## gas-phase reaction SiH3(OtBu) → SiH2 + tBuOH
transition-state theory on r²SCAN-D4//PBE0-D3(BJ) results
remark: not checked against measurements; the saddle lies below the separated products
log10(k∞/s⁻¹) at 200 °C: -19.8
log10(k∞/s⁻¹) at 300 °C: -13.9
log10(k∞/s⁻¹) at 400 °C: -9.8

## gas-phase reaction SbH2Et → SbH + C2H6
transition-state theory on PBE0-D3(BJ) results
remark: not checked against measurements; the products need a change of spin
log10(k∞/s⁻¹) at 200 °C: -5.7
log10(k∞/s⁻¹) at 300 °C: -2.4
log10(k∞/s⁻¹) at 400 °C: 0.0

## gas-phase reaction GaH2Cl → GaH + HCl
transition-state theory on r²SCAN-D4//PBE0-D3(BJ) results
remark: not checked against measurements
log10(k∞/s⁻¹) at 200 °C: -8.9
log10(k∞/s⁻¹) at 300 °C: -4.9
log10(k∞/s⁻¹) at 400 °C: -2.1

## the gas-phase reaction P(NHMe)3 → PH(NHMe)2 + HN=CH2
transition-state theory on CCSD(T)//PBE0-D3(BJ) results
remark: not checked against measurements
log10(k∞/s⁻¹) at 200 °C: -17.6
log10(k∞/s⁻¹) at 300 °C: -12.2
log10(k∞/s⁻¹) at 400 °C: -8.4

## gas-phase reaction BMe2(NiPr2) → BMe2(NHiPr) + propene
transition-state theory on ωB97M(2)//PBE0-D3(BJ) results
remark: not checked against measurements
log10(k∞/s⁻¹) at 200 °C: -23.7
log10(k∞/s⁻¹) at 300 °C: -17.1
log10(k∞/s⁻¹) at 400 °C: -12.4

## gas-phase reaction SiH3(OH) → SiH2 + H2O
transition-state theory on ωB97M(2)//PBE0-D3(BJ) results
remark: not checked against measurements
log10(k∞/s⁻¹) at 200 °C: -23.7
log10(k∞/s⁻¹) at 300 °C: -17.2
log10(k∞/s⁻¹) at 400 °C: -12.6

## gas-phase reaction BiH2(hmds) → BiH + SiMe3(NHSiMe3), hmds: bis(trimethylsilyl)amido
transition-state theory on ωB97M-V//PBE0-D3(BJ) results
remark: not checked against measurements; the products need a change of spin
log10(k∞/s⁻¹) at 200 °C: -3.0
log10(k∞/s⁻¹) at 300 °C: -0.2
log10(k∞/s⁻¹) at 400 °C: 1.8

## gas-phase reaction ZrCp2(OiPr)2 → ZrCp2H(OiPr) + Me2CO
transition-state theory on ωB97M(2)//PBE0-D3(BJ) results
remark: not checked against measurements
log10(k∞/s⁻¹) at 200 °C: -9.6
log10(k∞/s⁻¹) at 300 °C: -5.6
log10(k∞/s⁻¹) at 400 °C: -2.8

## gas-phase reaction AsH2(SMe) → AsH + MeSH
transition-state theory on PBE0-D3(BJ) results
remark: not checked against measurements; the saddle lies below the separated products; the products need a change of spin
log10(k∞/s⁻¹) at 200 °C: -5.8
log10(k∞/s⁻¹) at 300 °C: -2.4
log10(k∞/s⁻¹) at 400 °C: 0.0

## gas-phase reaction Nb(NEtMe)5 → Nb(NHMe)(NEtMe)4 + C2H4
transition-state theory on PBE0-D3(BJ) results
remark: not checked against measurements
log10(k∞/s⁻¹) at 200 °C: -17.8
log10(k∞/s⁻¹) at 300 °C: -12.3
log10(k∞/s⁻¹) at 400 °C: -8.4

## gas-phase reaction GaH2(OiPr) → GaH2(OH) + propene
transition-state theory on CCSD(T)//PBE0-D3(BJ) results
remark: not checked against measurements
log10(k∞/s⁻¹) at 200 °C: -15.3
log10(k∞/s⁻¹) at 300 °C: -10.2
log10(k∞/s⁻¹) at 400 °C: -6.5

## gas-phase reaction In(tBu)3 → InH(tBu)2 + Me2C=CH2
transition-state theory on PBE0-D3(BJ) results
remark: not checked against measurements
log10(k∞/s⁻¹) at 200 °C: -3.5
log10(k∞/s⁻¹) at 300 °C: -0.6
log10(k∞/s⁻¹) at 400 °C: 1.5

## gas-phase reaction Ge(NHtBu)4 → Ge(NH2)(NHtBu)3 + Me2C=CH2
transition-state theory on r²SCAN-D4//PBE0-D3(BJ) results
remark: not checked against measurements
log10(k∞/s⁻¹) at 200 °C: -15.7
log10(k∞/s⁻¹) at 300 °C: -10.7
log10(k∞/s⁻¹) at 400 °C: -7.2

## gas-phase reaction GeCl3(OiPr) → GeCl3(OH) + propene
transition-state theory on r²SCAN-D4//PBE0-D3(BJ) results
remark: not checked against measurements
log10(k∞/s⁻¹) at 200 °C: -8.8
log10(k∞/s⁻¹) at 300 °C: -4.8
log10(k∞/s⁻¹) at 400 °C: -2.0

## gas-phase reaction GaH2Ph → GaH + C6H6
transition-state theory on PBE0-D3(BJ) results
remark: not checked against measurements
log10(k∞/s⁻¹) at 200 °C: -14.4
log10(k∞/s⁻¹) at 300 °C: -9.5
log10(k∞/s⁻¹) at 400 °C: -6.0

## gas-phase reaction SnH3(iPr) → SnH2 + C3H8
transition-state theory on r²SCAN-D4//PBE0-D3(BJ) results
remark: not checked against measurements
log10(k∞/s⁻¹) at 200 °C: -7.9
log10(k∞/s⁻¹) at 300 °C: -4.1
log10(k∞/s⁻¹) at 400 °C: -1.5

## the gas-phase reaction Li(OtBu) → Li(OH) + Me2C=CH2
transition-state theory on CCSD(T)//PBE0-D3(BJ) results
remark: not checked against measurements
log10(k∞/s⁻¹) at 200 °C: -13.5
log10(k∞/s⁻¹) at 300 °C: -8.7
log10(k∞/s⁻¹) at 400 °C: -5.3

## gas-phase reaction Si(tBu)4 → SiH(tBu)3 + Me2C=CH2
transition-state theory on PBE0-D3(BJ) results
remark: not checked against measurements
log10(k∞/s⁻¹) at 200 °C: -25.8
log10(k∞/s⁻¹) at 300 °C: -18.7
log10(k∞/s⁻¹) at 400 °C: -13.7

## gas-phase reaction Pb(OMe)2 → PbH(OMe) + HCHO
transition-state theory on PBE0-D3(BJ)//ωB97M-V results
remark: not checked against measurements; the saddle lies below the separated products
log10(k∞/s⁻¹) at 200 °C: -0.8
log10(k∞/s⁻¹) at 300 °C: 1.7
log10(k∞/s⁻¹) at 400 °C: 3.4

## gas-phase reaction GeMe3(NEtMe) → GeMe3(NHMe) + C2H4
transition-state theory on r²SCAN-D4//PBE0-D3(BJ) results
remark: not checked against measurements
log10(k∞/s⁻¹) at 200 °C: -14.3
log10(k∞/s⁻¹) at 300 °C: -9.5
log10(k∞/s⁻¹) at 400 °C: -6.1

## gas-phase reaction Ba(NMe2)2 → BaH(NMe2) + MeN=CH2
transition-state theory on ωB97M-V//PBE0-D3(BJ) results
remark: not checked against measurements; the saddle lies below the separated products
log10(k∞/s⁻¹) at 200 °C: 0.6
log10(k∞/s⁻¹) at 300 °C: 3.9
log10(k∞/s⁻¹) at 400 °C: 5.8

## the gas-phase reaction BiH2Et → BiH + C2H6
transition-state theory on ωB97M(2)//PBE0-D3(BJ) results
remark: not checked against measurements; a structure keeps a stray imaginary mode; the products need a change of spin
log10(k∞/s⁻¹) at 200 °C: -2.9
log10(k∞/s⁻¹) at 300 °C: -0.1
log10(k∞/s⁻¹) at 400 °C: 2.0

## gas-phase reaction Ti(nPr)(NMe2)3 → TiH(NMe2)3 + propene
transition-state theory on PBE0-D3(BJ) results
remark: not checked against measurements
log10(k∞/s⁻¹) at 200 °C: -3.6
log10(k∞/s⁻¹) at 300 °C: -0.7
log10(k∞/s⁻¹) at 400 °C: 1.3

## gas-phase reaction B(iBu)Cl2 → BHCl2 + Me2C=CH2
transition-state theory on PBE0-D3(BJ) results
remark: not checked against measurements; the saddle lies below the separated products
log10(k∞/s⁻¹) at 200 °C: -2.2
log10(k∞/s⁻¹) at 300 °C: 0.4
log10(k∞/s⁻¹) at 400 °C: 2.3

## gas-phase reaction SeH(vinyl) → Se + C2H4
transition-state theory on ωB97M-V//PBE0-D3(BJ) results
remark: not checked against measurements; spin-contaminated; the products need a change of spin
log10(k∞/s⁻¹) at 200 °C: -7.8
log10(k∞/s⁻¹) at 300 °C: -4.1
log10(k∞/s⁻¹) at 400 °C: -1.5

## the gas-phase reaction Ti(C5Me5)Et3 → Ti(C5Me5)HEt2 + C2H4
transition-state theory on r²SCAN-D4//PBE0-D3(BJ) results
remark: not checked against measurements
log10(k∞/s⁻¹) at 200 °C: -2.6
log10(k∞/s⁻¹) at 300 °C: 0.1
log10(k∞/s⁻¹) at 400 °C: 2.0

## gas-phase reaction SiH3(NHEt) → SiH4 + HN=CHMe
transition-state theory on ωB97M-V//PBE0-D3(BJ) results
remark: not checked against measurements
log10(k∞/s⁻¹) at 200 °C: -22.4
log10(k∞/s⁻¹) at 300 °C: -16.3
log10(k∞/s⁻¹) at 400 °C: -11.9

## gas-phase reaction SiF3(O2CH) → SiHF3 + CO2
transition-state theory on PBE0-D3(BJ) results
remark: not checked against measurements
log10(k∞/s⁻¹) at 200 °C: -11.6
log10(k∞/s⁻¹) at 300 °C: -7.3
log10(k∞/s⁻¹) at 400 °C: -4.3

## the gas-phase reaction Al(OEt)3 → AlH(OEt)2 + MeCHO
transition-state theory on r²SCAN-D4//PBE0-D3(BJ) results
remark: not checked against measurements; the saddle lies below the separated products
log10(k∞/s⁻¹) at 200 °C: -3.5
log10(k∞/s⁻¹) at 300 °C: -0.5
log10(k∞/s⁻¹) at 400 °C: 1.7

## the gas-phase reaction SnMe3(NiPr2) → SnHMe3 + iPrN=CMe2
transition-state theory on PBE0-D3(BJ) results
remark: not checked against measurements
log10(k∞/s⁻¹) at 200 °C: -12.4
log10(k∞/s⁻¹) at 300 °C: -7.9
log10(k∞/s⁻¹) at 400 °C: -4.7

## gas-phase reaction Mg(NEt2)2 → MgH(NEt2) + EtN=CHMe
transition-state theory on ωB97M(2)//PBE0-D3(BJ) results
remark: not checked against measurements
log10(k∞/s⁻¹) at 200 °C: -1.2
log10(k∞/s⁻¹) at 300 °C: 1.4
log10(k∞/s⁻¹) at 400 °C: 3.2

## gas-phase reaction Zr(nPr)4 → ZrH(nPr)3 + propene
transition-state theory on CCSD(T)//ωB97M-V results
remark: not checked against measurements; the saddle lies below the separated products
log10(k∞/s⁻¹) at 200 °C: 1.6
log10(k∞/s⁻¹) at 300 °C: 3.5
log10(k∞/s⁻¹) at 400 °C: 4.9